First-principles data

According to SevenNet-l3i5 (machine-learned potential), tetragonal Ni1 Pd1 Sn1 (P4/nmm) (remark: without LO-TO splitting) has a highest zone-center phonon of 235 cm-1.
According to MACE-MPA-0 (machine-learned potential), tetragonal Ba2 Hg1 N1 Pt1 (P4/mmm) has a volume of 27.6 Å³/atom.
According to DFT (r2SCAN), tetragonal Fe1 Ni4 Pd4 (I4/mmm) ((110)-plane biaxial strain: +3%) has a density of states within about 0.2 eV of the Fermi level of 0.788 states/eV per atom, a spin polarisation near the Fermi level of -66.82 %, a largest spin moment on one atom of 3.406 μB, an energy relative to the unstrained cell of 12.57 meV/atom and a mean in-plane stress, positive in tension of 4.761 GPa.
At the DFT (r2SCAN) level, NiGe (C2/m) (+1% biaxial strain in the (001) plane) shows a density of states within about 0.2 eV of the Fermi level of 0.373 states/eV per atom, an energy relative to the unstrained cell of 2.115 meV/atom and a mean in-plane stress, positive in tension of 2.557 GPa.